Computed values

An ultrathin sheet of Sn₂HfTe₃S₂Se was studied in DFT-r2SCAN, where its work function equals 5.6 eV.
Hf substituting for Ta (3-fold site) in Ta2Nb2C3 (R3m) (1 in 8) was studied in DFT-PBE (remark: doubtful: it includes the strain energy of another functional's geometry), where its energy of substitution equals -0.5 eV.